Simulation summary

1. 4H-SiC (P63mc), hydrogen-arsenic pair (H_{i}–As_{Si}): hybrid DFT (HSE06) complex binding energy (As_{Si} (q = +1) + H_{i} (q = +1) ⇌ (As_{Si}-H_{i}) (q = +2), > 0 is attractive) -0.36 eV, complex binding energy (As_{Si} (q = +1) + H_{i} (q = -1) ⇌ (As_{Si}-H_{i}) (q = 0), > 0 is attractive) 0.43 eV
2. monoclinic HfO2 (P21/c), Sn on Hf's site next to Ta on Hf's site: DFT (r2SCAN) complex binding energy (Sn_{Hf} (q = 0) + Ta_{Hf} (q = +1) ⇌ (Sn_{Hf}-Ta_{Hf}) (q = +1), > 0 is attractive) 0.09 eV, complex binding energy (Sn_{Hf} (q = -2) + Ta_{Hf} (q = +1) ⇌ (Sn_{Hf}-Ta_{Hf}) (q = -1), > 0 is attractive) 0.60 eV
3. alpha-Al2O3, vacancy-fluorine pair (V_{O}–F_{O}): DFT (r2SCAN) (remark: F_O–v_O(-2) has rearranged away from the named sites) complex binding energy (F_{O} (q = -1) + V_{O} (q = -1) ⇌ (F_{O}-V_{O}) (q = -2), > 0 is attractive) 1.29 eV
4. 2H-MoS2 (P63/mmc), P on S's site next to Se on S's site: hybrid DFT (HSE06) (remark: P_S–Se_S(-1) has its parts in two layers) complex binding energy (p-type limit, EF = Ev, > 0 is attractive) 0.03 eV, complex binding energy (EF = Ev + Eg/2, > 0 is attractive) 0.03 eV, complex binding energy (n-type limit, EF = Ec, > 0 is attractive) 0.03 eV, complex binding energy (neutral defects, > 0 is attractive) 0.03 eV
5. wurtzite ZnO, nitrogen-lithium pair (N_{O}–Li_{Zn}): DFT (r2SCAN) (remark: Li_Zn probably holds its hole too weakly here) complex binding energy (Li_{Zn} (q = -1) + N_{O} (q = 0) ⇌ (Li_{Zn}-N_{O}) (q = -1), > 0 is attractive) 0.11 eV
6. cassiterite (SnO2), aluminum-aluminum pair (Al_{Sn}–Al_{Sn}): hybrid DFT (HSE06) complex binding energy (Al_{Sn} (q = 0) + Al_{Sn} (q = +1) ⇌ (Al_{Sn}-Al_{Sn}) (q = +1), > 0 is attractive) 0.35 eV, complex binding energy (Al_{Sn} (q = 0) + Al_{Sn} (q = 0) ⇌ (Al_{Sn}-Al_{Sn}) (q = 0), > 0 is attractive) 0.26 eV, complex binding energy (Al_{Sn} (q = -1) + Al_{Sn} (q = 0) ⇌ (Al_{Sn}-Al_{Sn}) (q = -1), > 0 is attractive) 0.37 eV, complex binding energy (Al_{Sn} (q = -1) + Al_{Sn} (q = -1) ⇌ (Al_{Sn}-Al_{Sn}) (q = -2), > 0 is attractive) -0.44 eV
7. quartz (SiO2) (P3221), nitrogen-boron pair (N_{O}–B_{Si}): hybrid DFT (HSE06) (remark: B_Si–N_O(+3) may not be converged; the host may rearrange around B_Si–N_O(+3)) complex binding energy (p-type limit, EF = Ev, > 0 is attractive) 2.90 eV
8. hexagonal La2O3, strontium-strontium pair (Sr_{La}–Sr_{La}): hybrid DFT (HSE06) (remark: the host may rearrange around Sr_La–Sr_La(0)) complex binding energy (neutral defects, > 0 is attractive) 1.37 eV
9. monoclinic Ga2O3, lithium-carbon pair (Li_{Ga}–C_{O}): PBE0 (remark: C_O–Li_Ga(-1) has rearranged away from the named sites) complex binding energy (C_{O} (q = +1) + Li_{Ga} (q = -2) ⇌ (C_{O}-Li_{Ga}) (q = -1), > 0 is attractive) 1.43 eV
10. wurtzite BeO, vacancy-lithium pair (V_{O}–Li_{Be}): PBE0 complex binding energy (Li_{Be} (q = -1) + V_{O} (q = +2) ⇌ (Li_{Be}-V_{O}) (q = +1), > 0 is attractive) 1.75 eV, complex binding energy (Li_{Be} (q = -1) + V_{O} (q = +1) ⇌ (Li_{Be}-V_{O}) (q = 0), > 0 is attractive) 1.18 eV, complex binding energy (Li_{Be} (q = -1) + V_{O} (q = 0) ⇌ (Li_{Be}-V_{O}) (q = -1), > 0 is attractive) 0.29 eV
11. wurtzite GaN (P63mc), gallium-boron pair (Ga_{i}–B_{Ga}): hybrid DFT (HSE06) (remark: the host may rearrange around B_Ga–Ga_i(-1)) complex binding energy (n-type limit, EF = Ec, > 0 is attractive) 3.71 eV
12. Cu2O (Pn-3m), hydrogen-vacancy pair (H_{i}–V_{O}): hybrid DFT (HSE06) (remark: the host may rearrange around H_i(-1)) complex binding energy (n-type limit, EF = Ec, > 0 is attractive) 0.63 eV